{"compound": "O* on strained Cu(111) (ε = +5.58%)", "method": "the mean of r2SCAN and BEEF-vdW", "O adsorption energy at 1/4 ML [eV]": -1.81, "O adsorption energy from 1/4 to 1/2 ML [eV]": -0.704, "O adsorption energy from 1/2 to 1 ML [eV]": 0.705, "change in work function at 1/4 ML [eV]": 1, "energy of swapping the top two layers under oxygen [eV/atom]": 0.00}
{"compound": "O on 2 ML Cu/Ni(111) under +3% strain", "method": "the mean of r2SCAN and BEEF-vdW", "O adsorption energy at 1/4 ML [eV]": -1.60, "O adsorption energy from 1/4 to 1/2 ML [eV]": -0.218, "O adsorption energy from 1/2 to 1 ML [eV]": 1.19, "energy of swapping the top two layers under oxygen [eV/atom]": 0.00}
{"compound": "oxygen adsorbed on a single atomic layer of titanium on tantalum (110)", "method": "PET-MAD (a learned potential)", "O adsorption energy at 1/4 ML [eV]": -7.12, "O adsorption energy from 1/4 to 1/2 ML [eV]": -7.01, "O adsorption energy from 1/2 to 1 ML [eV]": -6.23, "upright O vibration at 1/4 ML [cm⁻¹]": 480}
{"compound": "O* on strained Pt(111) (ε = -2.7%)", "method": "r2SCAN (our DFT code, four layers)", "O adsorption energy at 1/4 ML [eV]": -0.934, "O adsorption energy from 1/4 to 1/2 ML [eV]": -0.597}
{"compound": "O* on strained Ti(0001) (ε = +0.8%)", "method": "r2SCAN (VASP)", "O adsorption energy at 1/4 ML [eV]": -6.39, "O adsorption energy from 1/4 to 1/2 ML [eV]": -6.11, "O adsorption energy from 1/2 to 1 ML [eV]": -5.47, "change in work function at 1/4 ML [eV]": -0.19}
{"compound": "O* on strained Os(0001) (ε = -3%)", "method": "PET-MAD (a learned potential)", "O adsorption energy at 1/4 ML [eV]": -3.15, "O adsorption energy from 1/4 to 1/2 ML [eV]": -2.92, "O adsorption energy from 1/2 to 1 ML [eV]": -2.24, "upright O vibration at 1/4 ML [cm⁻¹]": 541}
{"compound": "O* on strained Be(0001) (ε = +4%)", "method": "r2SCAN (our DFT code, free layers: 2, k points: 12, layers: 4)", "O adsorption energy at 1/4 ML [eV]": -4.29, "O adsorption energy from 1/4 to 1/2 ML [eV]": -4.61}
{"compound": "O adsorbed on monolayer Ru on Re(0001) under +1.5% strain", "method": "the mean of r2SCAN and BEEF-vdW", "O adsorption energy at 1/4 ML [eV]": -3.01, "O adsorption energy from 1/4 to 1/2 ML [eV]": -2.30, "O adsorption energy from 1/2 to 1 ML [eV]": -1.84, "change in work function at 1/4 ML [eV]": 0.52, "upright O vibration at 1/4 ML [cm⁻¹]": 459, "energy of swapping the top two layers under oxygen [eV/atom]": -0.084}
{"compound": "oxygen on a monolayer of Ru on Os on Pd(111) at +4% strain", "method": "BEEF-vdW (VASP)", "O adsorption energy at 1/4 ML [eV]": -2.97, "O adsorption energy from 1/4 to 1/2 ML [eV]": -2.29, "O adsorption energy from 1/2 to 1 ML [eV]": -1.86}
{"compound": "O adsorbed on monolayer Al on Ir(111) under +0.8% strain", "method": "r2SCAN (VASP)", "O adsorption energy at 1/4 ML [eV]": -5.03, "O adsorption energy from 1/4 to 1/2 ML [eV]": -5.08, "O adsorption energy from 1/2 to 1 ML [eV]": -5.34, "change in work function at 1/4 ML [eV]": 0.12, "upright O vibration at 1/4 ML [cm⁻¹]": 491}
{"compound": "oxygen adsorbed on a single atomic layer of molybdenum on silver (111)", "method": "PET-MAD (a learned potential)", "O adsorption energy at 1/4 ML [eV]": -6.54, "O adsorption energy from 1/4 to 1/2 ML [eV]": -5.20, "O adsorption energy from 1/2 to 1 ML [eV]": -4.77, "upright O vibration at 1/4 ML [cm⁻¹]": 442}
{"compound": "O* on strained Ta(110) (ε = +2%)", "method": "HSE06 (our DFT code)", "O adsorption energy at 1/4 ML [eV]": -5.47, "O adsorption energy from 1/4 to 1/2 ML [eV]": -5.10, "O adsorption energy from 1/2 to 1 ML [eV]": -4.30, "change in work function at 1/4 ML [eV]": -0.44}
{"compound": "O* on strained Al(111) (ε = -4.9%)", "method": "the mean of r2SCAN and BEEF-vdW", "O adsorption energy at 1/4 ML [eV]": -4.35, "O adsorption energy from 1/4 to 1/2 ML [eV]": -4.32, "O adsorption energy from 1/2 to 1 ML [eV]": -4.57, "upright O vibration at 1/4 ML [cm⁻¹]": 429, "energy of swapping the top two layers under oxygen [eV/atom]": 0.00}
{"compound": "O/Pt(1 ML)/Os/Ir(111) (ε = +5.5%)", "method": "the mean of r2SCAN and BEEF-vdW", "O adsorption energy at 1/4 ML [eV]": -0.948, "O adsorption energy from 1/4 to 1/2 ML [eV]": -0.621, "O adsorption energy from 1/2 to 1 ML [eV]": 0.448, "upright O vibration at 1/4 ML [cm⁻¹]": 381, "energy of swapping the top two layers under oxygen [eV/atom]": -0.059}
{"compound": "O* on strained Ag(111) (ε = +1%)", "method": "PET-MAD (a learned potential)", "O adsorption energy at 1/4 ML [eV]": -1.49, "O adsorption energy from 1/4 to 1/2 ML [eV]": -0.276, "O adsorption energy from 1/2 to 1 ML [eV]": 1.05, "upright O vibration at 1/4 ML [cm⁻¹]": 359}
{"compound": "oxygen on a monolayer of Rh on Ru on Rh(111)", "method": "the mean of r2SCAN and BEEF-vdW", "O adsorption energy at 1/4 ML [eV]": -1.82, "O adsorption energy from 1/4 to 1/2 ML [eV]": -1.15, "O adsorption energy from 1/2 to 1 ML [eV]": -0.311, "energy of swapping the top two layers under oxygen [eV/atom]": -0.11}